At the r²SCAN level, an O atom (bonded to 2 In, 1 Ga and 1 Zn; 2.85 Å from the defect) at an O vacancy holding two H (charge 0; as two H on metals; the missing O was bonded to 2 In and 1 Ga; nearest metals Ga at 1.9 Å, In at 2.0 Å, In at 2.5 Å, Zn at 3.1 Å and Ga at 3.4 Å) in melt-quenched amorphous InGaZnO₄ (quench rate 3 K/ps) (remark: not checked against measurements; a learned potential made the glass; with the core hole its sign may differ) shows an initial-state O 1s core-level shift (CLS) from the mean O binding energy in the defect-free film of -0.04 eV and an O 1s BE shift (initial state only, same atom, defective minus pristine) of -0.22 eV.
According to r²SCAN, an O atom (bonded to 3 In; 3.72 Å from the defect) at interstitial H (charge -1; as a hydroxyl; nearest metals In at 2.9 Å, In at 2.9 Å, In at 2.9 Å, In at 3.0 Å and In at 3.0 Å) in am-In₂O₃ (remark: not checked against measurements; a learned potential made the glass; it may ionize in a larger cell; metals trap two of the electrons, and in HSE06 such forms are almost never as stable as charge +1; includes a lasting rearrangement of the glass; without the cell's charged background, about 0.2 eV higher per unit of positive charge; with the core hole its sign may differ) has an initial-state O 1s core-level shift (CLS) from the mean O binding energy in the defect-free film of -0.20 eV and an O 1s BE shift (initial state only, same atom, defective minus pristine) of -0.02 eV.
At the r²SCAN level, an O atom (bonded to 3 In; to 3 In and 1 Zn without the defect; 3.25 Å from the defect) at interstitial H (charge +1; as a hydroxyl; nearest metals Zn at 2.5 Å, Zn at 2.6 Å, In at 2.7 Å, In at 2.8 Å and Ga at 2.9 Å) in amorphous In-Ga-Zn oxide (In:Ga:Zn = 1:1:2) (remark: not checked against measurements; a learned potential made the glass; includes a lasting rearrangement of the glass; without the cell's charged background, about 0.2 eV higher per unit of positive charge; with the core hole its sign may differ) shows an initial-state O 1s core-level shift (CLS) from the mean O binding energy in the defect-free film of 0.22 eV and an O 1s BE shift (initial state only, same atom, defective minus pristine) of -0.03 eV.
At the r²SCAN level, an O atom (bonded to 3 In and 1 Ga; 2.41 Å from the defect) at interstitial H (charge -1; as a hydroxyl; nearest metals Zn at 2.5 Å, Zn at 2.6 Å, Ga at 2.7 Å, In at 2.8 Å and Ga at 3.0 Å) in amorphous In-Ga-Zn-O (In:Ga:Zn = 2:1:1) (remark: not checked against measurements; a learned potential made the glass; the structure isn't a minimum in HSE06; metals trap two of the electrons, and in HSE06 such forms are almost never as stable as charge +1; includes a lasting rearrangement of the glass; without the cell's charged background, about 0.2 eV higher per unit of positive charge; with the core hole its sign may differ) shows an initial-state O 1s core-level shift (CLS) from the mean O binding energy in the defect-free film of 0.00 eV and an O 1s BE shift (initial state only, same atom, defective minus pristine) of 0.27 eV.
According to r²SCAN, an O atom (bonded to 3 Ga; 3.22 Å from the defect) at an O vacancy (charge +2; the missing O was bonded to 2 In and 1 Ga; nearest metals In at 2.1 Å, In at 2.7 Å, Ga at 3.0 Å, Ga at 3.1 Å and Ga at 3.2 Å) in amorphous In-Ga-O with In:Ga = 1:1 (remark: not checked against measurements; a learned potential made the glass; includes a lasting rearrangement of the glass; without the cell's charged background, about 0.2 eV higher per unit of positive charge; with the core hole its sign may differ) has an initial-state O 1s core-level shift (CLS) from the mean O binding energy in the defect-free film of 0.30 eV and an O 1s BE shift (initial state only, same atom, defective minus pristine) of -0.04 eV.
At the r²SCAN level, an O atom (bonded to 2 In and 2 Zn; 3.57 Å from the defect) at interstitial H (charge -1; as a hydroxyl; nearest metals Zn at 2.5 Å, Zn at 2.5 Å, Zn at 2.6 Å, In at 2.6 Å and In at 2.6 Å) in amorphous In-Zn oxide (In:Zn = 1:1) (remark: not checked against measurements; a learned potential made the glass; metals trap two of the electrons, and in HSE06 such forms are almost never as stable as charge +1; without the cell's charged background, about 0.2 eV higher per unit of positive charge; with the core hole its sign may differ) shows an initial-state O 1s core-level shift (CLS) from the mean O binding energy in the defect-free film of -0.11 eV and an O 1s BE shift (initial state only, same atom, defective minus pristine) of -0.22 eV.
At the r²SCAN level, an O atom (bonded to 4 In; 2.74 Å from the defect) at an O vacancy holding one H (charge -1; as H on metal; the missing O was bonded to 4 In; nearest metals In at 1.8 Å, In at 2.0 Å, In at 2.6 Å, In at 2.8 Å and In at 3.4 Å) in amorphous In-Ga-Zn-O (In:Ga:Zn = 4:1:1) (remark: not checked against measurements; a learned potential made the glass; it may ionize in a larger cell; metals trap two of the electrons, and in HSE06 such forms are almost never as stable as charge +1; without the cell's charged background, about 0.2 eV higher per unit of positive charge; with the core hole its sign may differ) shows an initial-state O 1s core-level shift (CLS) from the mean O binding energy in the defect-free film of -0.18 eV and an O 1s BE shift (initial state only, same atom, defective minus pristine) of 0.28 eV.
According to r²SCAN, an O atom (bonded to 2 In and 2 Zn; 3.41 Å from the defect) at an O vacancy (charge +2; the missing O was bonded to 1 In and 3 Zn; nearest metals Zn at 2.0 Å, Zn at 2.0 Å, Zn at 2.3 Å, In at 2.7 Å and In at 3.3 Å) in amorphous In-Zn-O with In:Zn = 2:1 (remark: not checked against measurements; a learned potential made the glass; without the cell's charged background, about 0.2 eV higher per unit of positive charge; with the core hole its sign may differ) has an initial-state O 1s core-level shift (CLS) from the mean O binding energy in the defect-free film of 0.22 eV and an O 1s BE shift (initial state only, same atom, defective minus pristine) of 0.18 eV.
At the r²SCAN level, an O atom (neighbours Ga at 1.83 Å (which has 4 O), Ga at 1.88 Å (4 O), Ga at 2.14 Å (5 O)) in amorphous In-Ga oxide (In:Ga = 1:5) (defect-free, quenched sample 2) (remark: not checked against measurements; a learned potential made the glass) shows an initial-state O 1s core-level shift (CLS) from the mean O binding energy in the defect-free film of 0.09 eV.
According to r²SCAN, an O atom (bonded to 1 In and 3 Zn; 2.57 Å from the defect) at interstitial H (charge -1; as H on metal; nearest metals Zn at 1.9 Å, In at 2.0 Å, In at 2.2 Å, Zn at 3.2 Å and Ga at 3.3 Å) in amorphous In-Ga-Zn-O (In:Ga:Zn = 5:1:6) (remark: not checked against measurements; a learned potential made the glass; usually not the lowest form at this charge; without the cell's charged background, about 0.2 eV higher per unit of positive charge; with the core hole its sign may differ) has an initial-state O 1s core-level shift (CLS) from the mean O binding energy in the defect-free film of 0.05 eV and an O 1s BE shift (initial state only, same atom, defective minus pristine) of -0.20 eV.
At the r²SCAN level, an O atom (bonded to 2 Ga and 1 Zn; 3.25 Å from the defect) at interstitial H (charge +1; as a hydroxyl; nearest metals Ga at 2.4 Å, Ga at 2.5 Å, Ga at 2.5 Å, Zn at 2.6 Å and Zn at 2.7 Å) in amorphous Ga-Zn oxide (Ga:Zn = 1:1) (remark: not checked against measurements; a learned potential made the glass; without the cell's charged background, about 0.2 eV higher per unit of positive charge; with the core hole its sign may differ) shows an initial-state O 1s core-level shift (CLS) from the mean O binding energy in the defect-free film of 0.40 eV and an O 1s BE shift (initial state only, same atom, defective minus pristine) of 0.17 eV.
According to r²SCAN, an O atom (bonded to 2 Ga and 1 Zn; 2.64 Å from the defect) at an O vacancy holding two H (charge 0; as two H on metals; the missing O was bonded to 3 Ga; nearest metals Ga at 1.9 Å, Ga at 2.0 Å, Ga at 2.4 Å, Ga at 3.3 Å and Ga at 3.4 Å) in amorphous Ga-Zn-O with Ga:Zn = 2:1 (remark: not checked against measurements; a learned potential made the glass; with the core hole its sign may differ) has an initial-state O 1s core-level shift (CLS) from the mean O binding energy in the defect-free film of 0.01 eV and an O 1s BE shift (initial state only, same atom, defective minus pristine) of -0.36 eV.